DFT results

Compound & Symmetry & Case & Method & Remark & Result \\
\hline
the gas-phase dissociative electron attachment e⁻ + PMe2(SMe) → PMe(SMe) + CH3⁻ & - & - & B2GP-PLYP-D3(BJ)//ωB97X-D3(BJ) & not checked against measurements & E$_{th}$ (thermochemical, 0 K) 2.84 eV \\
breaking of the Si-N bond in a cluster model of SiCN, Si(OH)$_{3}$-NHSi(CH$_{3}$)$_{3}$, on reaction with F⁻ in the aqueous phase & - & 3 further explicit waters, etchant at 1 mol/L, associative path & PBE0-D3(BJ)/SMD//B3LYP-D4 & this method missed its lab check; the change with temperature is unreliable; ωB97M-V's Si-N barriers are far below those from measured etch rates & per-bond log10 TST rate (rate in s⁻¹) for 1 M etchant at T = 80 °C 1.0 \\
Al (aluminium) & Fm$\bar{3}$m, #225 & interstitial H paired with Mn substituting for Al, 108-site supercell, 3.35 Å apart, sharing 2 host neighbours, H beside 4 Al & r2SCAN & not checked against measurements & E$_{bind}$ (> 0 attractive, < 0 repulsive) 0.035 eV \\
the gas-phase reaction ZrCl3(OEt) → ZrHCl3 + MeCHO & - & - & PBE0-D3(BJ) & not checked against measurements & reaction enthalpy at 298 K 275.2 kJ mol⁻¹; entropy of reaction, ΔS$_{rxn}$ (T = 298 K, P = 1 bar) 161 J/(mol K) \\